Calculated properties

| Compound | Symmetry | Case | Functional | Mean outward displacement of first-shell atoms from the defect site [Å] | Largest host-atom relaxation distance [Å] |
|---|---|---|---|---|---|
| hexagonal ScRuGa | P-62m | neutral Sc-on-Ru antisite, periodic cell with 27 atoms | r2SCAN | 0.066 | 0.193 |
| rhombohedral LaYSbTe | R3m | neutral Sb vacancy, periodic cell with 28 atoms | r2SCAN | 0.029 | 0.053 |
| monoclinic LiV3O8 | P21/m | neutral O vacancy (site 7 of 8), periodic cell with 48 atoms | r2SCAN | 0.839 | 0.839 |
| Nb5Fe4Si4 | I4/m | neutral Nb-on-Si antisite, 26-atom cell | r2SCAN | 0.054 | 0.139 |
| trigonal Hf3Ti2Se9Te | P3m1 | neutral Se vacancy (site 1 of 9), periodic cell with 45 atoms | r2SCAN+D3(BJ) | 0.301 | 0.324 |
| tetragonal BeGaAlTe4 | I-4 | neutral Te vacancy, periodic cell with 35 atoms | r2SCAN | -0.147 | 0.756 |
| Ga4AlAsSb4 | Imm2 | neutral Al-on-Ga antisite (site 3 of 4), 50-atom cell | HSE06 | 0.009 | 0.009 |
| body-centered tetragonal NbO2 | I41/a | neutral Nb vacancy (site 2 of 2), periodic cell with 48 atoms | r2SCAN | 0.147 | 0.417 |